First-principles data

At the MACE-MPA-0 (machine-learned potential) level, Cr₄Ru₈BeSn₃ [Pm3̄m, cubic] (remark: not the ground state) shows an E_form of 0.0 eV/atom.
At the r²SCAN+D3(BJ) level, a SrGa₂Al(110) slab [Pnma, orthorhombic] (9.1 Å film) shows a surface energy per unit area of 1.1 J m⁻².
According to r²SCAN+D4, Ag2BrCl3 [Pm] has a density of states within about 0.2 eV of the Fermi energy of 0.785 states/eV per atom.
According to PBEsol, YRh₂Sn [I4/mmm, tetragonal] (remark: without LO-TO splitting) has a highest optical phonon frequency at Γ of 213 cm⁻¹.
At the r2SCAN level, a neutral gallium vacancy (site 2 of 2) in MgAg₅Ga₆ [C2/m, monoclinic] (36-atom cell) shows an average nearest-neighbor outward relaxation at the defect site of -0.048 Å and a maximum atomic displacement in the host lattice of 0.202 Å.
At the r²SCAN+rVV10 level, zinc-blende BP [F-43m] shows a calculated VBM–CBM gap of 1.4 eV. Experimentally, it has a band gap of 2.0 eV (zinc blende).
According to TASK, a nanosheet of SnTeS₄ [Pmn2₁, orthorhombic] (1 layer) has an electron affinity of 4.8 eV.
At the PBE0 level, hafnium incorporated on the tantalum sublattice in M'-type gadolinium tantalate (12.5% Hf) shows a calculated largest energy gap near the Fermi level of 4.662 eV, a M_tot per cell of 55 μ_B and a maximum local spin moment of 6.942 μ_B.
At the HSE06 level, Si13C [Imm2] shows a calculated largest energy gap near the Fermi level of 0.469 eV and a calculated ε(lowest unoccupied) − ε(highest occupied) of 0.469 eV.
According to r2SCAN, a Cu₂SiS₃(110) slab [Cmc2₁, orthorhombic] (16.3 Å film) has a surface energy per unit area of 0.5 J m⁻².
At the PBEsol level, Ni₈PtSi₃ [P1̄, triclinic] (middle pair) (remark: doubtful: the cells may differ in a second way, such as a distortion that only some of them made, so their differences needn't come from the stated change) shows a pair binding energy (negative = bound) of -0.344 eV.
At the MACE-MPA-0 (machine-learned potential) level, titanium incorporated on the zirconium sublattice (site 2 of 2) in Zr₃V₂C₅ [R3̄m, rhombohedral] (1 in 12) shows a ΔE_sub of 0.0 eV.